First-principles data

* Na2LiTiF6 [P21/c]: r2SCAN+U (remark: without LO-TO splitting) maximum zone-center phonon frequency (no LO-TO splitting) 554 cm-1
* PbTi2O6 [Pbcn, #60]: HSE06 hybrid DFT (remark: without LO-TO splitting) maximum zone-center phonon frequency (no LO-TO splitting) 843 cm-1
* SrMgB2O5 [P2_1/c, #14]: r2SCAN meta-GGA (remark: without LO-TO splitting) maximum zone-center phonon frequency (no LO-TO splitting) 1440 cm-1
* Na2CoGeO4 [Pc, #7]: r2SCAN+U (remark: without LO-TO splitting) maximum zone-center phonon frequency (no LO-TO splitting) 771 cm-1
* RaSr3Zr4O12 [P4/mmm, #123]: r2SCANh (remark: without LO-TO splitting) maximum zone-center phonon frequency (no LO-TO splitting) 801 cm-1
* LiGdMo2O8 [P2/c, #13]: r2SCAN+U (remark: without LO-TO splitting) maximum zone-center phonon frequency (no LO-TO splitting) 931 cm-1
* BaSr3Zr4O12 [P4/mmm]: r2SCANh (remark: without LO-TO splitting) maximum zone-center phonon frequency (no LO-TO splitting) 797 cm-1
* Ag2S3 [C2/c, #15]: HSE06 hybrid DFT (remark: without LO-TO splitting) maximum zone-center phonon frequency (no LO-TO splitting) 493 cm-1